Calculated properties

Formula	Case	Method	Mean d_Cl-Mg to the surface prior to the kick [Å]	q$_{Bader}$ of the kicked Cl (before the kick) [e]	Mean partial charge from Bader analysis on the magnesium attached to it before momentum transfer [e]
Cl-modified MgO(100) (O → 2 Cl, 0.7 per nm²), initially bare	recoil ejection of Cl from the surface, Cl knocked outward at 0° to the surface normal, no atom higher, 2 Cl-Mg bonds to the substrate, 1.41 nm² supercell at 0 K	r²SCAN	2.58	-0.89	1.69